orthorhombic PdAg5Sn2 in Pmm2, biaxial ε∥ = +2%, (100) plane
functional: MACE-MPA-0 (machine-learned potential)
total energy per atom referenced to zero strain: 4.220 meV per atom
average in-plane normal stress (+ tensile, − compressive): 1.725 GPa

In2GaAlP4 in Pmm2
functional: PBEsol
cell volume per atom: 22.7 Å³/atom

TiSi7C8 in P3m1, -1.5% biaxial strain in the (0001) plane
functional: LDA
CBM effective mass: 1.35 m0

PtS2 in P-3m1, +1.6% uniaxial strain along [1-100], other dimensions held
functional: GFN1-xTB (tight binding)
total energy per atom referenced to zero strain: -54.69 meV per atom
uniaxial stress σ (positive in tension): -0.787 GPa

orthorhombic SiC in Amm2, +3% (001) biaxial strain, out-of-plane dimension fixed
functional: PET-OMAD-S (machine-learned potential)
lowest q = 0 optical phonon frequency ν_opt (minus sign if imaginary): 186.2 1/cm

Sn2GeSe6 in C2/m, +1.2% biaxial strain in the (001) plane
functional: PBE+D3(BJ)
maximum distance from Ge to its first-shell neighbors: 2.637 angstrom
out-of-plane strain ε⊥ for the (001) orientation: -0.872 %

Nb3ZrO8 in I-42m, +1.5% biaxial strain in the (110) plane, other dimensions held
functional: PBEsol
total energy per atom referenced to zero strain: 3.980 meV per atom
average in-plane normal stress (+ tensile, − compressive): 4.538 GPa

Fe2CoNi in P4/mmm
functional: MACE-MPA-0 (machine-learned potential)
lowest q = 0 optical phonon frequency ν_opt (minus sign if imaginary): 166.9 1/cm

half-Heusler MgCuBi in F-43m, +2.25% biaxial strain in the (110) plane, other dimensions held
functional: PW91
density of states within about 0.2 eV of the Fermi energy: 0.207 states/eV per atom
Fermi-surface average of vF: 7.501 10⁵ m/s

monoclinic PtNiGe in Pm
functional: MS2
theoretical band gap: 0.00 eV

orthorhombic FeGeSi in Ima2, FM
functional: PBE
remark: doubtful: it includes the strain energy of another functional's geometry
heat of formation: -0.09 eV per atom

CsCl-type RuSi in Pm-3m, at 12 GPa
functional: r2SCAN
remark: without LO-TO splitting
highest-frequency Γ mode without LO–TO splitting: 272 1/cm

tetragonal BaPbTi2O6 in P4/mmm
functional: MACE-MPA-0 (machine-learned potential)
cell volume per atom: 12.8 Å³/atom

trigonal Y3C2I in P-3m1
functional: PBE
hole effective mass (harmonic mean over directions): 0.349 m0

tetragonal MnFeCo6 in P4/mmm
functional: MACE-MPA-0 (machine-learned potential)
incompressibility: 144 GPa

Mn2AsCl in P3m1
functional: AM05
remark: not the ground state
net magnetic moment μ: 2.26 μB/atom

rhombohedral CoRu3 in R-3m, fixed CoCu3 cell
functional: AM05
theoretical band gap: 0.00 eV

IrPtSi4 in R-3m, at 2 GPa
functional: revPBE
density of states within about 0.2 eV of the Fermi energy: 0.201 states/eV per atom

MoS2, sheet
functional: PBEsol
electron affinity: 4.18 eV

TaMoO4, freestanding sheet, strained +1.5% along both in-plane axes
functional: r2SCAN
vacuum work function: 7.43 eV

tetragonal CsNdO2 in I4_1/amd
functional: PBE
remark: doubtful: the run may have ended in a false, metastable or unconverged electronic or spin state
density of states at the Fermi level: 2.903 states/eV per atom
spin polarisation of the electronic states near the Fermi level: 100 %

SrNi2As2 in I4/mmm
functional: revPBE
density of states within about 0.2 eV of the Fermi energy: 0.541 states/eV per atom

InAlAsSb in Pmm2, -1.5% biaxial strain in the (100) plane
functional: PBE
total energy per atom referenced to zero strain: 4.648 meV per atom
average in-plane normal stress (+ tensile, − compressive): -1.556 GPa

monoclinic TaNbO5 in P2/m
functional: PBEsol
cell volume per atom: 12.3 Å³/atom